Computed values

AgCd2GaSe4 (I-42m) by r²SCAN => hole conductivity effective mass (directional harmonic mean) 0.277 mₑ
GaB4As5 (Cm) by PBEsol => hole conductivity effective mass (directional harmonic mean) 0.240 mₑ
BaBTe3 (P1) by r²SCAN => hole conductivity effective mass (directional harmonic mean) 1.144 mₑ, Hill shear modulus 7.41 GPa, Young's modulus (Voigt–Reuss–Hill average) 19.59 GPa, Poisson's ratio (Hill) 0.322, speed of sound (longitudinal, polycrystalline) 2.419 km/s
Ca6Se3TeS2 (C2/m) by LDA => hole conductivity effective mass (directional harmonic mean) 0.418 mₑ
In3P2As (Imm2) by PBEsol (remark: doubtful: the gap is so narrow that the bands may be inverted) => hole conductivity effective mass (directional harmonic mean) 0.056 mₑ
LiBa2AgAs2 (P-6m2) by PBEsol => hole conductivity effective mass (directional harmonic mean) 0.096 mₑ, Hill shear modulus 31.43 GPa, Young's modulus (Voigt–Reuss–Hill average) 76.87 GPa, elastic tensor component C11 101.1 GPa, elastic tensor component C12 27.31 GPa
Rb3AgI2 (Immm) by LDA => hole conductivity effective mass (directional harmonic mean) 1.621 mₑ, Hill shear modulus 5.49 GPa, Young's modulus (Voigt–Reuss–Hill average) 14.42 GPa, Poisson's ratio (Hill) 0.314, speed of sound (longitudinal, polycrystalline) 2.281 km/s
Cs2NbO3F (I4mm) by PBEsol => hole conductivity effective mass (directional harmonic mean) 1.663 mₑ